Simulation summary

Within DFT (LDA), ScCoNiGe2 (space group I-4m2) is found to have a net spin moment of 0.00 Bohr magnetons per atom.
The (110) face of Pd5Ag (space group P4/mmm) (11.7 Å film) was studied in DFT (LDA) (remark: doubtful), where its DOS near EF (about ±0.2 eV) equals 1.747 states/eV per atom.
V_H[0] in Cs2PdH2 (space group Pnnm) (30-atom cell) was studied in DFT-r2SCAN (remark: doubtful: the result may have an error that comes from the set-up or the analysis), where its max. atomic spin moment ms equals 0.041 Bohr magnetons.
CdAl4Sb2As2Se (space group Pm) was studied in DFT-r2SCAN, where its mh* (harmonic average over directions) equals 0.265 m₀ and its median energy of optical transitions equals 4.440 eV.
C_N in Ti3AuN (space group Cmcm) (1 in 6) was studied in DFT-HSE06 (remark: doubtful: it includes the strain energy of another functional's geometry), where its substitution energy E_sub equals 1.75 eV.
Zn2GaNO2 (space group Cmc21) was studied in DFT-PBEsol, where its electron effective mass equals 0.15 m₀.
Cu2CdSiSe3Te (space group Cm) was studied in rev-vdW-DF2, where its calculated energy gap equals 0.29 eV.
Within r²SCAN+D3(BJ)-ATM, the (010) surface of In3NP2 (space group Imm2) (11.9 Å film) is found to have a valence band maximum below the vacuum level of 5.43 eV.
The (110) face of full-Heusler HfPd2Sn (6.9 Å film) was studied in r²SCAN+SOC, where its DOS near EF (about ±0.2 eV) equals 0.671 states/eV per atom.
Within DFT-r2SCAN, the (001) surface of LaAu4 (space group I4/mmm) (4.8 Å film) is found to have a calculated energy gap of 0.00 eV.
Within DFT-HSE06, O_C (next to 3 Hf and 3 Nb) in HfTaNb2C4 (space group R3m) (1 in 16) is found to have a DOS near EF (about ±0.4 eV) of 0.221 states/eV per atom.
Within DFT-HSE06, I_S (next to 3 Hg and 1 Mg) in MgHg2S3 (space group Cmc21) (1 in 18) is found to have a calculated largest energy gap near the Fermi level of 1.566 eV and a calculated occupied-unoccupied gap of 0.000 eV.
Within DFT-HSE06, the (110) face of RhPt2Zn3 (space group P4/mmm) (10.7 Å film) (remark: doubtful) is found to have a DOS near EF (about ±0.2 eV) of 0.303 states/eV per atom.
In experiments on KF (phase not stated), the band gap is 10.8 eV (single crystal, direct). KF (space group P63/mmc) was studied in DFT-HSE06, where its calculated energy gap equals 7.68 eV.
Within TASK, MnBiS2Cl (space group Pnma) (remark: not the ground state) is found to have a max. atomic spin moment ms of 4.595 Bohr magnetons.
Within DFT-HSE06, Si_Ru[0] (site 1 of 3) in Ta2Ru3Si2 (space group R3m) (28-atom cell) (remark: doubtful) is found to have a net spin magnetisation per cell of 2 Bohr magnetons.
The (001) face of PdBiSe (space group P213) (12.8 Å film) was studied in r²SCAN+SOC, where its electron work function equals 4.60 eV.
The (110) surface of CrTi2Te4 (space group C2/m) (3.6 Å film) was studied in TASK, where its max. atomic spin moment ms equals 4.074 Bohr magnetons.
V_Zr[0] in Sc2ZrAl5 (space group I4/mmm) (32-atom cell) was studied in DFT-r2SCAN, where its DOS near EF (about ±0.4 eV) equals 0.490 states/eV per atom.
Within DFT-r2SCAN, Ag_Pb (site 2 of 3) in Pb6CdTe7 (space group I4/mmm) (1 in 12) (remark: doubtful: the moment doesn't fit the electron count, so bands are partly filled on this k-mesh) is found to have a net spin magnetisation per cell of 0.642 Bohr magnetons and a max. atomic spin moment ms of 0.164 Bohr magnetons.
Within HSE12, Zn_Ni in Na2NiH4 (space group I4/mmm) (1 in 9) is found to have a DOS near EF (about ±0.4 eV) of 0.103 states/eV per atom.
RuIr4 (space group I4/m) was studied in MGGAC, where its calculated energy gap equals 0.00 eV.
N_i[0] in Ag5Cu4 (space group P-3m1) (36-atom cell, Cu-rich) was studied in r²SCAN+D3(BJ), where its E_f equals 0.84 eV.
GeC2N4 (space group Pn-3m) was studied in DFT-PBEsol, where its V/N equals 23.2 Å3/atom.